DFT results

r2SCAN run on Hf2ZrMn (P4/mmm) finished: V_zz(Hf) = 1.10 ×10²¹ V/m², η of the EFG at Hf = 0.00, unsigned quadrupole coupling constant (QCC) of Hf = 89.9 MHz, highest Hf NQR frequency = 19.3 MHz, V_zz(Zr) = -2.84 ×10²¹ V/m², η of the EFG at Zr = 0.00
r2SCAN run on trigonal Ti4Ge2CN (P-3m1, trigonal) finished: V_zz(N) = 0.03 ×10²¹ V/m²
r2SCAN run on rhombohedral SrNi2Zn (R-3m, rhombohedral) finished: V_zz(Sr) = -9.38 ×10²¹ V/m², η of the EFG at Sr = 0.00, unsigned quadrupole coupling constant (QCC) of Sr = 69.2 MHz, highest Sr NQR frequency = 11.5 MHz, V_zz(Ni) = 2.94 ×10²¹ V/m², η of the EFG at Ni = 0.00
r²SCAN+rVV10 run on Tl4GaBr5 (I4/mmm) finished: V_zz(Ga) = -2.02 ×10²¹ V/m², η of the EFG at Ga = 0.00, unsigned quadrupole coupling constant (QCC) of Ga = 8.34 MHz, highest Ga NQR frequency = 4.17 MHz
r²SCAN+rVV10 run on triclinic C18H16Cl2N4O2S2 (P-1, triclinic) finished: V_zz(O) = -15.4 ×10²¹ V/m², η of the EFG at O = 0.13, unsigned quadrupole coupling constant (QCC) of O = 9.51 MHz, highest O NQR frequency = 2.85 MHz, V_zz(S) = 20.5 ×10²¹ V/m², η of the EFG at S = 0.75
r2SCAN run on monoclinic Rb2BaP2O6 (C2/m, monoclinic) finished: V_zz(Rb) = 2.36 ×10²¹ V/m², η of the EFG at Rb = 0.21, unsigned quadrupole coupling constant (QCC) of Rb = 7.63 MHz, highest Rb NQR frequency = 3.84 MHz, V_zz(Ba) = -3.57 ×10²¹ V/m², η of the EFG at Ba = 0.29
r²SCAN+rVV10 run on monoclinic ordered CaI1.5Cl0.5 (C2/m, monoclinic) finished: V_zz(Cl) = -2.80 ×10²¹ V/m², η of the EFG at Cl = 0.40, unsigned quadrupole coupling constant (QCC) of Cl = 5.54 MHz, highest Cl NQR frequency = 2.84 MHz
r2SCAN run on V6CoAu (Pm-3) finished: V_zz(V) = 2.01 ×10²¹ V/m², η of the EFG at V = 0.61, unsigned quadrupole coupling constant (QCC) of V = 2.53 MHz, highest V NQR frequency = 0.521 MHz, V_zz(Co) = -0.71 ×10²¹ V/m², η of the EFG at Co = 0.00
r²SCAN+rVV10 run on rhombohedral Na4La3CeSe8 (R-3m, rhombohedral) finished: V_zz(La) = 3.40 ×10²¹ V/m², η of the EFG at La = 0.08, unsigned quadrupole coupling constant (QCC) of La = 17.0 MHz, highest La NQR frequency = 3.63 MHz
r²SCAN+rVV10 run on orthorhombic Y4GeSe2 (Cmcm, orthorhombic) finished: V_zz(Ge) = 9.61 ×10²¹ V/m², η of the EFG at Ge = 0.86, unsigned quadrupole coupling constant (QCC) of Ge = 45.5 MHz, highest Ge NQR frequency = 7.11 MHz, V_zz(Se) = -2.43 ×10²¹ V/m², η of the EFG at Se = 0.21
r2SCAN run on monoclinic CdSbO2I (P2_1/m, monoclinic) finished: V_zz(Cd) = -7.65 ×10²¹ V/m², η of the EFG at Cd = 0.62, V_zz(Sb) = -30.0 ×10²¹ V/m², η of the EFG at Sb = 0.47, unsigned quadrupole coupling constant (QCC) of Sb = 393 MHz, highest Sb NQR frequency = 113 MHz
r²SCAN+U run on rhombohedral BiCr3(BO3)4 (R32, rhombohedral) finished: V_zz(Bi) = -11.0 ×10²¹ V/m², η of the EFG at Bi = 0.00, unsigned quadrupole coupling constant (QCC) of Bi = 112 MHz, highest Bi NQR frequency = 18.7 MHz, V_zz(Cr) = 0.90 ×10²¹ V/m², η of the EFG at Cr = 0.76